DFT results

HSE06 hybrid DFT predicts that a (11$\bar{2}$0)-oriented surface of beta-CuCl (t$_{film}$ = 3.7 Å) has an electron affinity of 2.64 eV.